First-principles data

Formula  Space group  Functional  Remark  Excess enthalpy over a mechanical mixture of C2/m AuHgS and C2/m AgHgS [meV per atom]
AgAu3Hg4S4  P-1  MACE-MPA-0 (machine-learned potential)  doubtful: the cell and its end members may not have kept one structure  -2.363
triclinic silver gold mercury sulfide Ag3AuHg4S4  P-1  MACE-MPA-0 (machine-learned potential)  doubtful: the cell and its end members may not have kept one structure  -2.902